## BeGeAs2 (space group I-42d), (110) surface, 7.6 Å film
HSE06 results
surface energy: 0.9 J/m²

## Nb₃Ti₃Ge₂Si(101̄0) surface (space group P6̄2m, no. 189), 5.9 Å thick
PBEsol results
surface energy: 2.5 J/m²

## Ti3Mo2Pt (space group P4/mmm), (110) surface, 8.9 Å film
LDA results
remark: doubtful: it includes the strain energy of another functional's geometry
surface energy: 2.6 J/m²

## CuCo₂Ti₂(100) surface (space group P4/mbm, no. 127), 13.3 Å thick
PBEsol results
surface energy: 2.4 J/m²

## V3Mo3Sb2 (space group R32), (10-10) surface, 10.1 Å film
PBEsol results
surface energy: 2.3 J/m²

## BaLa2Zn3 (space group P4/mmm), (110) surface, 8.0 Å film
r2SCAN results
surface energy: 0.7 J/m²

## WTi2VC4 (space group C2/m), (010) surface, 7.5 Å film
HSE06 results
remark: doubtful: it includes the strain energy of another functional's geometry
surface energy: 3.4 J/m²

## PdCrAs(101̄0) surface (space group P6̄2m, no. 189), 5.6 Å thick
PBEsol results
surface energy: 1.3 J/m²